Calculations on HfTl2Ga (space group Fmmm) with DFT-r2SCAN yield a calculated band gap of 0.00 eV.
With PBEsol+DMFT, we obtain for a 2D sheet of CrSeI (space group Pmmn) (thickness of 3 layers) a calculated band gap of 0.64 eV.
Calculations on Na2ReI6 (space group P-31m) with DFT (LDA) (remark: not the ground state) yield a calculated band gap of 0.31 eV.
Calculations on the (100) LaIr2GaGe surface (space group P4/nmm) (slab thickness = 6.3 Å) with DFT-r2SCAN yield a calculated band gap of 0.00 eV.
With HSE06@PBE, we obtain for the (010) Al2GaP2As surface (space group Imm2) (slab thickness = 5.9 Å) a calculated band gap of 1.08 eV.
Calculations on PbSnSSe (space group Cm) with DFT-HSE06 yield a calculated band gap of 0.46 eV.
Calculations on the (11-20) SrCaAg2As2 surface (space group P-3m1) (slab thickness = 6.7 Å) with r2SCAN+rVV10 yield a calculated band gap of 0.16 eV.
Calculations on the (110) Pd7SnP2 surface (space group Fmmm) (slab thickness = 5.9 Å) with HISS yield a calculated band gap of 0.00 eV.
Calculations on the (010) TiTaAl4 surface (space group Cmcm) (slab thickness = 18.2 Å) with r2SCAN+SOC yield a calculated band gap of 0.00 eV.
With GW (G0W0@r2SCAN), we obtain for BaMgAsF (space group P4/nmm) a calculated band gap of 2.57 eV.
With HISS, we obtain for the (11-20) MgZn2P2 surface (space group P-3m1) (slab thickness = 7.8 Å) a calculated band gap of 1.94 eV.
With rev-vdW-DF2, we obtain for Sc2SiBr2 (space group C2/m) a calculated band gap of 0.00 eV.
Calculations on BaLa3 (space group P4/mmm) with HISS yield a calculated band gap of 0.00 eV.
With DFT-HSE06, we obtain for the (100) V7Mo2 surface (space group C2/m) (slab thickness = 4.5 Å) a calculated band gap of 0.00 eV.
With HSEsol, we obtain for BaMnP2S8 (space group P-3) a calculated band gap of 0.60 eV.
Calculations on InGa4As2Sb3 (space group R3m) with DFT-r2SCAN yield a calculated band gap of 0.00 eV.